Calculated properties

hexagonal Mn₃Si (space group P6₃/mmc, #194), cell parameters taken from Mn₃Ge by SCAN+rVV10 => density of states within about 0.2 eV of the Fermi level 0.746 states/eV per atom, spin polarisation near the Fermi level -33.12 %, largest spin moment on one atom 1.843 μB; vs expt.: unstrained Mn3Si (D0_3, Fm-3m): ordered moment = 0.19 μB (for Mn, 4.2 K, B/D sites)
trigonal Co₂PdPt (space group P3m1, #156) by rMS-RPBEl => density of states within about 0.2 eV of the Fermi level 0.787 states/eV per atom, mean Fermi velocity 4.003 10⁵ m/s, spin polarisation near the Fermi level -53.93 %, largest spin moment on one atom 1.998 μB